First-principles data

1. Ti7RhAl4C4 in Aem2, long dopant–dopant distance: DFT (r2SCAN) shortest Rh···Rh pair distance d_min 5.153 Å